DFT results

[r²SCAN] hexagonal CdSrOTe [P6₃mc]: volume = 26.0 Å³/atom